First-principles data

wurtzite AlN [P6₃mc, #186], B_Al-C_N associate, charge +2, spin 1/2, about Cs symmetry, nucleus: Al with 4 N at 1.88 to 1.93 Å, 4.97 Å from the atom with the most spin, mean of 2 alike by DD-PBE0 on HSE06 geometries (remark: the isotropic part lacks core polarization) → ²⁷Al isotropic hyperfine coupling constant 4.54 MHz, axial part b of the aluminum-27 hyperfine interaction (A∥ = A_iso + 2b) 0.57 MHz
α-Al2O3 [R-3c], Ca on Al's site next to Hf on Al's site, charge +1, spin 1/2, about C1 symmetry, nucleus: Al with 6 O at 1.80 to 2.01 Å, 1.97 Å from the atom with the most spin by HSE (remark: the isotropic part lacks core polarization) → ²⁷Al isotropic hyperfine coupling constant -15.8 MHz, axial part b of the aluminum-27 hyperfine interaction (A∥ = A_iso + 2b) -0.57 MHz